Simulation summary

At the OFR2 level, Fe2Co4Si3Ge (space group #25) (remark: doubtful: it includes the strain energy of another functional's geometry) shows an alloy formation enthalpy from the Pmma parent compounds FeCo2Ge2 and FeCo2Si2 of 9.336 meV atom⁻¹.

At the OFR2 level, FeCo2SiGe (space group #51) (remark: doubtful: it includes the strain energy of another functional's geometry) shows an alloy formation enthalpy from the Pmma parent compounds FeCo2Ge2 and FeCo2Si2 of 13.50 meV atom⁻¹.